Crystal, Space group, Theory, Remark, Net moment [μB/atom]
tetragonal MnNi6Pt5, "P4/mmm, #123", PBEsol, doubtful, 0.71